Computed values

SnGe [P6$_3$/mmc] / PET-OMat-S (machine-learned potential) / relative energy vs. the I$\bar{4}$m2 polymorph: 24.60 meV/atom
SiGe [P6$_3$/mmc] / revPBE (remark: doubtful: it includes the strain energy of another functional's geometry) / relative energy vs. the I$\bar{4}$m2 polymorph: 26.47 meV/atom